Simulation summary

isolated cobalt adatom on a two-layer pseudomorphic cobalt film on the (100) surface of copper by r2SCAN+rVV10 (remark: not checked against measurements; the added element's arrangement is assumed) → activation energy for adatom hopping along the easiest direction 0.763 eV, surface exchange barrier 1.294 eV